{"formula": "Ga2AlP2As", "sg": "I-4m2", "xc": "GGA-PBEsol", "direction-averaged n(0)": 3.268}
{"formula": "CaMg2As2", "sg": "P-3m1", "case": "under an applied pressure of 3 GPa", "xc": "GGA-PBEsol", "direction-averaged n(0)": 3.023}
{"formula": "AlPSe4", "sg": "I-4", "xc": "GGA-PBEsol", "direction-averaged n(0)": 2.703}
{"formula": "Ca2PCl", "sg": "R-3m", "xc": "GGA-PBEsol", "direction-averaged n(0)": 2.397}
{"formula": "MgZn3Se4", "sg": "I-42m", "xc": "GGA-PBEsol", "direction-averaged n(0)": 2.568}
{"formula": "ZrCoAs", "sg": "F-43m", "xc": "GGA-PBEsol", "direction-averaged n(0)": 4.244, "birefringence Δn (ne − no)": 0.000}
{"formula": "MgGeN2", "sg": "I-42d", "xc": "GGA-PBEsol", "direction-averaged n(0)": 2.258, "birefringence Δn (ne − no)": 0.091}
{"formula": "Al4AsP3", "sg": "P-4m2", "xc": "GGA-PBEsol", "direction-averaged n(0)": 2.935}